Simulation summary

Compound  Space group  Case  Method  Remark  Result
NaF3  R-3m  (11-20) surface, 5.6 Å film  vdW-DF2  -  ionization potential (IP) 8.17 eV
ThIr<sub>2</sub>Ge<sub>2</sub>  P4/nmm, No. 129  -  r²SCAN  -  lattice parameter a 4.254 Å; lattice parameter c 10.14 Å; ρ 13.79 g/cc; mean NN distance 2.623 Å; smallest interatomic separation 2.436 Å
BaSrGe2  Pmc21  (010) surface, 18.8 Å film  r²SCAN  -  surface formation energy 0.72 J/m^2
RuCoCu<sub>2</sub>Al<sub>6</sub>  P3m1, No. 156  (11-20) facet, 4.1 Å slab  HSE06  -  theoretical electronic band gap 0.00 eV
Pb<sub>3</sub>SSe<sub>2</sub>  P2<sub>1</sub>/m, No. 11  (0 1 0) facet, 8.5 Å slab  r²SCAN  -  ionization potential (IP) 4.75 eV
CdSnZnO<sub>3</sub>  P2<sub>1</sub>/m, No. 11  -  TM  doubtful: it includes the strain energy of another functional's geometry  formation energy -1.27 eV per atom
Sr2PbO4-type cadmium stannate  -  silicon incorporated on the oxygen sublattice (5-fold site), on 1 of 16 sublattice sites  LDA  doubtful: the moment doesn't fit the electron count, so bands are partly filled on this k-mesh  cell spin magnetic moment 0.909 μB; maximum site-projected spin moment 0.146 μB
L12 AgCu<sub>3</sub>  Pm-3m, No. 221  (1 1 1) facet, 6.4 Å slab  HSE06  doubtful: the k-mesh, or the interpolation on it, may be too coarse  DOS within ~0.2 eV of E<sub>F</sub> 0.372 states/eV per atom